First-principles data

| Formula | Space group | Method | Remark | Result |
|---|---|---|---|---|
| Ba1 Br1 Lu1 O6 | P312 | r²SCAN+D4 | doubtful | hole mass (harmonic mean over directions) 4.436 m_e |
| N4 Sc2 W1 | Fddd | GGA-PBEsol | - | hole mass (harmonic mean over directions) 0.924 m_e; shear modulus (Hill average) 57.66 GPa; Young's modulus (Hill average) 153.5 GPa; Poisson's ratio (Hill average) 0.331; longitudinal speed of sound in a polycrystal 6.087 km/s |